Simulation summary

r²SCAN gives tetragonal V$_5$Mo$_4$Co [P4/mmm] a ħω_p (intraband, unscreened) of 5.51 eV, a minimum Drude plasma frequency over polarization directions of 4.41 eV, a first (lowest) plasmon energy of 11.59 eV, a −ε$_1$/ε$_2$ at 633 nm of 0.09, a solar absorptance α$_s$ (opaque) of 34 % and a luminous transmittance T$_{lum}$ for a 10 nm thin film of 16 %.